DFT results

According to r2SCAN, the K2MgSnTe4 (100) surface (#121) (slab thickness = 4.3 Å) has an ionization energy of 5.69 eV.